Computed values

DFT (LDA) gives NiP (nickel monophosphide) (Cmcm) (remark: doubtful: the average over energy may be far from the value at the Fermi level itself, and can even change the other way) a N(E) within ~0.2 eV of EF of 0.413 states/eV per atom.
MS0 predicts that Al2AgMgSr (Imm2) (lattice fixed to that of SrMgInAl2) has a N(E) within ~0.2 eV of EF of 0.483 states/eV per atom.
DFT-r2SCAN predicts that antiperovskite InLa3O (+2.25% [110] uniaxial strain) has a N(E) within ~0.2 eV of EF of 0.598 states/eV per atom, a total energy per atom referenced to zero strain of 4.011 meV per atom and an axial stress under uniaxial loading (tensile positive) of 2.099 GPa.
r2SCAN+SOC gives Sr4ZnIn (P4/mmm) (+2.4% uniaxial strain along [001]) a N(E) within ~0.2 eV of EF of 0.790 states/eV per atom, a total energy per atom referenced to zero strain of 1.935 meV per atom and an axial stress under uniaxial loading (tensile positive) of 0.565 GPa.
DFT-HSE06 gives AuCd-type PtNb (-0.8% [001] uniaxial strain) a N(E) within ~0.2 eV of EF of 0.604 states/eV per atom, an average Fermi velocity of 5.090 10⁵ m/s, a total energy per atom referenced to zero strain of 1.043 meV per atom and an axial stress under uniaxial loading (tensile positive) of -2.798 GPa.
DFT-HSE06 predicts that AlZnPdRh (P4mm) has a N(E) within ~0.2 eV of EF of 0.213 states/eV per atom and an average Fermi velocity of 8.077 10⁵ m/s.
rev-vdW-DF2+SOC gives VSi2C3 (P3m1) a N(E) within ~0.2 eV of EF of 0.412 states/eV per atom, a largest on-site spin moment of 0.457 μB and a maximum absolute m_orb over all atomic sites of 0.008 μB.
DFT-r2SCAN predicts that Ag3AuSc4 (P4/mmm) has a N(E) within ~0.2 eV of EF of 0.683 states/eV per atom.
DFT (LDA) predicts that AlZn2CuLa (Imm2) has a N(E) within ~0.2 eV of EF of 0.756 states/eV per atom.
HLE17 gives GaFe2Mn (Fm-3m) (remark: not the ground state) a N(E) within ~0.2 eV of EF of 1.092 states/eV per atom, an average Fermi velocity of 2.420 10⁵ m/s, a spin polarization around the Fermi energy of -68.73 % and a largest on-site spin moment of 3.097 μB.
AM05 gives ReW2 (Cmmm) a N(E) within ~0.2 eV of EF of 0.720 states/eV per atom.
HSE06+D3(BJ) gives SnSTe (P3m1) a N(E) within ~0.2 eV of EF of 0.135 states/eV per atom.
optB88-vdW predicts that NbTaY2Si2 (P-4m2) has a N(E) within ~0.2 eV of EF of 1.020 states/eV per atom.
DFT-r2SCAN gives La2TeS (R3m) (remark: doubtful: the average over energy may be far from the value at the Fermi level itself, and can even change the other way) a N(E) within ~0.2 eV of EF of 0.185 states/eV per atom.
HLE17 predicts that NiPtCo2Cu2 (P4/mmm) has a N(E) within ~0.2 eV of EF of 0.611 states/eV per atom, a spin polarization around the Fermi energy of -42.84 % and a largest on-site spin moment of 1.879 μB.
N12 gives SnWHf (I4/mmm) a N(E) within ~0.2 eV of EF of 0.513 states/eV per atom, a C11 of 158.2 GPa, a C12 of 160.7 GPa, a C13 of 110.2 GPa, a C33 of 316.9 GPa and a C44 of 11.20 GPa.